- LaCoB (lanthanum cobalt boride) (P4/nmm), (001) surface plane: RPBE E_ads(H) from RPBE -0.59 eV, ΔE_CO* (RPBE) -1.79 eV, ΔE_H* − ΔE_CO* from RPBE 1.20 eV
- Y2Zr5Ir3 intermetallic (Cmc21), (010) surface plane: RPBE E_ads(H) from RPBE -0.696 eV
- (100) rock salt ZrN surface: RPBE E_ads(H) from RPBE -0.02 eV
- Ti4MoTe4 (titanium molybdenum telluride) (I4/m), (110) surface plane, slab: large: RPBE E_ads(H) from RPBE 0.37 eV, ΔE_OH* (RPBE) -0.802 eV, ΔE_H* − ΔE_OH* from RPBE 1.18 eV